{"compound": "ordered Mg₀.₂Cd₀.₈Te", "space_group": "I4̄m2", "system": "tellurium vacancy, Wyckoff 2c, x = 0, y = 0.5, z = 0.25", "method": "r2SCAN+rVV10 with HSE06 band edges", "remark": "further charges may be stable", "transition level (+2/0) above E_v [eV]": 0.88, "transition level (+2/0) below E_c [eV]": 0.98, "transition level (0/−2) above E_v [eV]": 1.61, "transition level (0/−2) below E_c [eV]": 0.25}
{"compound": "Si₅O(PO₄)₆", "space_group": "R3̄", "system": "silicon self-interstitial", "method": "HSE06", "transition level (+4/+2) above E_v [eV]": 0.44, "transition level (+4/+2) below E_c [eV]": 7.41, "transition level (+2/0) above E_v [eV]": 4.05, "transition level (+2/0) below E_c [eV]": 3.80, "acceptor level (0/−1) above E_v [eV]": 6.03, "acceptor level (0/−1) below E_c [eV]": 1.81}
{"compound": "Ba₂SrTeO₆", "space_group": "R3̄", "system": "vanadium atom occupying a tellurium lattice site", "method": "HSE06", "remark": "further charges may be stable", "transition level (+1/−1) above E_v [eV]": 1.85, "transition level (+1/−1) below E_c [eV]": 3.43, "double acceptor level (−1/−2) above E_v [eV]": 3.45, "double acceptor level (−1/−2) below E_c [eV]": 1.83}
{"compound": "CaH2P2O7", "space_group": "C2/c", "system": "Mg on Ca's site", "method": "r2SCAN with HSE06 band edges", "donor level (+1/0) above E_v [eV]": 1.61, "donor level (+1/0) below E_c [eV]": 6.08}
{"compound": "KH₄F₅", "space_group": "I4₁/a", "system": "fluorine vacancy, Wyckoff position 4b at (0, 0.25, 0.62)", "method": "DD-RSH-CAM", "transition level (+1/−1) above E_v [eV]": 11.35, "transition level (+1/−1) below E_c [eV]": 4.18}
{"compound": "ordered CuIn₀.₅Al₀.₅Te₂", "space_group": "I4̄", "system": "tellurium vacancy", "method": "DD-RSH-CAM", "transition level (+2/0) above E_v [eV]": 0.07, "transition level (+2/0) below E_c [eV]": 1.83, "transition level (0/−2) above E_v [eV]": 1.38, "transition level (0/−2) below E_c [eV]": 0.52}
{"compound": "wurtzstannite Cu₂HgGeS₄", "system": "copper vacancy", "method": "DD-RSH-CAM", "acceptor level (0/−1) above E_v [eV]": 0.05, "acceptor level (0/−1) below E_c [eV]": 1.54}
{"compound": "24R-SiC", "space_group": "R3m", "system": "phosphorus atom occupying a carbon lattice site, at (0, 0, 0.11), Wyckoff 3a", "method": "HSE06", "donor level (+1/0) above E_v [eV]": 2.54, "donor level (+1/0) below E_c [eV]": 0.07, "experiment": "SiC (4H, P63mc): defect level below the conduction band = 120 meV, or 0.12 eV (for P, donor, cubic site); SiC (6H, P63mc): defect level below the conduction band = 130 meV (for P, donor, cubic site)"}